Calculated properties

Within PBE, ZrGe2SiTe8 (C2/m) (remark: doubtful: it includes the strain energy of another functional's geometry) is found to have a formation enthalpy of -0.07 eV per atom.
Within PBE, tetragonal LaTaO₄ (P4̄m2) is found to have a formation enthalpy of -2.88 eV per atom.
tetragonal Sr₃Hf₂TiO₉ (P4/mmm) was studied in r2SCAN, where its formation enthalpy equals -3.63 eV per atom.
Within PBE, W2NbSi6 (C2/m) is found to have a formation enthalpy of -0.38 eV per atom.